Relaxed structures from a DFT study of Be on B's site next to a vacancy of N in BN (F-43m)

They can include metastable forms, forms that only their symmetry keeps from distorting, and reference structures, such as a clean host or a free molecule. Many lattices were held, and may come from another functional. Learned potentials proposed many of the starting structures, and made any amorphous part.

A supercell with the defect (107 B, 1 Be and 107 N atoms, charge -1, net moment 1 μB), relaxed in HSE06:
215
Lattice="0 10.8294 0 -10.8294 0 0 0 0 10.8294" pbc="T T T"
B -7.239 0.001 0.012
B -3.605 0.007 0.004
B -5.421 1.802 0.003
B -7.244 3.589 0.001
B -9.031 5.41 0.004
B -5.421 5.411 -0.001
B -10.827 7.226 0.003
B -7.223 7.222 0.003
B -3.607 7.226 -0.001
B -9.025 9.043 0.012
B -5.417 9.028 0.003
B -1.783 9.05 0.001
N -0.929 2.734 0.841
N -6.324 0.9 0.904
N -2.705 0.906 0.899
N -8.168 2.667 0.899
N -4.516 2.706 0.899
N -9.931 4.51 0.898
N -6.328 4.503 0.901
N -2.714 4.518 0.895
N -8.123 6.317 0.902
N -4.513 6.318 0.901
N -0.902 6.32 0.899
N -9.924 8.129 0.904
N -6.316 8.121 0.904
N -2.698 8.133 0.901
N -8.126 9.93 0.919
N -4.512 9.928 0.902
N -0.862 9.972 0.901
Be -10.738 1.713 1.734
B -5.416 -0.001 1.806
B -1.789 0.006 1.816
B -7.241 1.79 1.807
B -3.602 1.803 1.8
B -9.031 3.594 1.815
B -5.419 3.604 1.802
B -1.787 3.592 1.78
B -10.827 5.407 1.8
B -7.22 5.412 1.806
B -3.608 5.412 1.799
B -9.024 7.22 1.806
B -5.413 7.218 1.805
B -1.799 7.224 1.803
B -10.816 9.044 1.809
B -7.22 9.025 1.81
B -3.607 9.025 1.806
B -8.992 10.791 1.907
N -0.923 0.844 2.738
N -8.099 0.894 2.744
N -4.512 0.901 2.706
N -9.868 2.727 2.737
N -6.322 2.704 2.704
N -2.699 2.7 2.698
N -8.111 4.518 2.705
N -4.511 4.509 2.703
N -0.895 4.504 2.698
N -9.925 6.316 2.706
N -6.313 6.315 2.706
N -2.704 6.316 2.703
N -8.118 8.116 2.713
N -4.511 8.118 2.706
N -0.9 8.126 2.705
N -9.92 9.899 2.747
N -6.312 9.923 2.713
N -2.713 9.916 2.705
B -9.016 1.814 3.613
B -5.414 1.802 3.607
B -1.786 1.783 3.593
B -10.807 3.59 3.592
B -7.219 3.609 3.61
B -3.601 3.602 3.599
B -9.021 5.411 3.608
B -5.411 5.411 3.607
B -1.797 5.406 3.599
B -10.827 7.218 3.608
B -7.217 7.216 3.611
B -3.606 7.216 3.607
B -9.024 9.011 3.627
B -5.411 9.022 3.61
B -1.804 9.023 3.61
B -7.208 10.828 3.625
B -3.607 10.826 3.608
B -0.01 10.82 3.614
N -9.924 0.9 4.517
N -6.305 0.9 4.524
N -2.712 0.897 4.516
N -8.107 2.709 4.528
N -4.511 2.706 4.508
N -0.896 2.701 4.505
N -9.922 4.517 4.516
N -6.313 4.512 4.512
N -2.704 4.509 4.505
N -8.118 6.315 4.514
N -4.51 6.315 4.511
N -0.901 6.315 4.508
N -9.925 8.109 4.525
N -6.314 8.119 4.515
N -2.708 8.117 4.513
N -8.116 9.92 4.524
N -4.511 9.923 4.514
N -0.905 9.911 4.529
B -9.025 0 5.414
B -10.827 1.802 5.406
B -7.214 1.807 5.419
B -3.609 1.801 5.41
B -9.02 3.611 5.414
B -5.412 3.608 5.411
B -1.8 3.604 5.402
B -10.826 5.414 5.41
B -7.218 5.413 5.414
B -3.607 5.412 5.409
B -9.023 7.214 5.419
B -5.413 7.217 5.415
B -1.804 7.217 5.412
B -7.217 9.022 5.419
B -3.609 9.022 5.415
B -0.002 9.018 5.42
B -5.41 10.828 5.419
B -1.807 10.825 5.414
N -8.119 0.902 6.319
N -4.513 0.902 6.32
N -0.905 0.902 6.314
N -9.926 2.71 6.314
N -6.313 2.709 6.32
N -2.71 2.708 6.31
N -8.119 4.515 6.32
N -4.512 4.513 6.314
N -0.903 4.515 6.31
N -9.926 6.318 6.32
N -6.316 6.317 6.319
N -2.708 6.317 6.314
N -8.12 8.119 6.321
N -4.512 8.121 6.319
N -0.904 8.118 6.321
N -9.927 9.924 6.319
N -6.314 9.925 6.321
N -2.71 9.924 6.32
B -7.22 0 7.22
B -3.612 0.001 7.22
B -0.001 0.002 7.215
B -9.026 1.806 7.215
B -5.417 1.806 7.221
B -1.809 1.807 7.21
B -7.22 3.61 7.22
B -3.612 3.611 7.214
B -0.002 3.614 7.21
B -9.025 5.417 7.219
B -5.415 5.415 7.219
B -1.806 5.417 7.214
B -7.22 7.219 7.223
B -3.61 7.22 7.219
B -0.001 7.222 7.221
B -9.024 9.025 7.22
B -5.414 9.025 7.223
B -1.805 9.025 7.221
N -9.93 0.906 8.112
N -6.321 0.902 8.125
N -2.714 0.905 8.115
N -8.124 2.709 8.119
N -4.518 2.709 8.119
N -0.911 2.717 8.105
N -9.93 4.52 8.113
N -6.319 4.513 8.123
N -2.713 4.518 8.115
N -8.123 6.319 8.126
N -4.514 6.319 8.122
N -0.904 6.324 8.119
N -9.926 8.127 8.125
N -6.317 8.122 8.125
N -2.708 8.125 8.123
N -8.121 9.926 8.118
N -4.514 9.928 8.126
N -0.903 9.93 8.12
B -9.024 0.001 9.016
B -5.419 0.002 9.03
B -1.808 0.009 9.018
B -7.23 1.804 9.027
B -3.616 1.809 9.02
B -0.013 1.819 9.004
B -9.033 3.615 9.015
B -5.421 3.609 9.025
B -1.812 3.617 9.016
B -7.224 5.413 9.028
B -3.613 5.418 9.023
B -0.004 5.421 9.02
B -9.026 7.224 9.03
B -5.416 7.221 9.027
B -1.804 7.226 9.026
B -10.828 9.036 9.029
B -7.223 9.027 9.028
B -3.608 9.029 9.029
N -8.144 0.896 9.925
N -4.516 0.904 9.927
N -0.914 0.92 9.897
N -9.944 2.723 9.893
N -6.327 2.703 9.928
N -2.723 2.714 9.909
N -8.129 4.509 9.926
N -4.519 4.515 9.924
N -0.909 4.529 9.909
N -9.928 6.321 9.927
N -6.321 6.318 9.928
N -2.71 6.324 9.924
N -8.124 8.129 9.931
N -4.513 8.126 9.928
N -0.898 8.132 9.928
N -9.918 9.95 9.927
N -6.324 9.93 9.931
N -2.703 9.934 9.927
B -10.785 0.092 10.779
B -9.114 1.767 10.772
B -1.803 1.827 10.82
B -3.613 3.612 10.824
B -0.022 3.609 10.819
B -1.807 5.418 10.824
